Computed values

Within DFT-r2SCAN, orthorhombic Yb4SiSe3 (Cmmm) (remark: doubtful) is found to have a ΔE vs. I4/mmm order of -1.384 meV per atom.
Within EAM (force field), trigonal TiTa2Mo6 (P-31m) (remark: without LO-TO splitting) is found to have a highest phonon wavenumber at q = 0 (without LO–TO splitting) of 273 cm^-1.
Within DFT-PBEsol, NbMnNiAl (F-43m) is found to have an incompressibility of 205 GPa.
Within SOGGA, cubic ZnFeIr2 (Fm-3m) is found to have a net magnetic moment μ of 1.03 μB/atom.